Calculated properties

Task: estimate the vdW-DF-cx result for cubic TiIrCoCu (F-43m).
Answer: cell volume per atom 12.8 A^3/atom

Q: What does MACE-MPA-0 (machine-learned potential) give for trigonal GaBN2 (P3m1) (-2% biaxial strain in the (0001) plane)?
A: The cell volume per atom is 8.4 A^3/atom.